According to GGA-PBEsol, B₂Cr in P6₃/mmc (remark: without LO-TO splitting) has a top optical phonon of 1063 cm-1.

According to r²SCAN, CdP₄STl₄ in R3m (remark: without LO-TO splitting) has a top optical phonon of 307 cm-1.

According to HSE12s, Nb2Pd in Fmmm (-1% biaxial strain in the (100) plane) (remark: doubtful: differences from other cells or methods may come from unequal k-meshes, smearings or other settings; without LO-TO splitting) has a top optical phonon of 241 cm-1.

According to r²SCAN, AgAsO₄Zn in I4̄ (remark: without LO-TO splitting) has a top optical phonon of 831 cm-1.